First-principles data

DD-PBE0 on HSE06 geometries gives Ge on Al's site next to Zn on Al's site in wurtzite AlN (P63mc) (charge +1, spin 1/2, about C1 symmetry, nucleus: N with 3 Al at 1.90 Å and 1 Zn at 2.22 Å, with the most spin) an isotropic hyperfine parameter A_iso of ¹⁴N of 16.9 MHz, an axial part b of the ¹⁴N hyperfine interaction (A∥ = a_iso + 2b) of 29.2 MHz, a ¹⁴N NQCC of 5.34 MHz and a Voronoi spin population of the atom of 0.609 electrons.